Simulation summary

At the MS0 level, Hf2SeS3 (P-3m1) (remark: doubtful: it includes the strain energy of another functional's geometry) shows a ΔE_mix vs. P3̄m1 HfS₂ and P3̄m1 HfSe₂ of 2.321 meV atom⁻¹.